First-principles data

[r2SCAN meta-GGA] ScIn2 (Cmmm): magnetic moment = 0.00 μB per atom
[r2SCAN meta-GGA] HfZr4N (C2/c), (001) surface: work function = 3.17 eV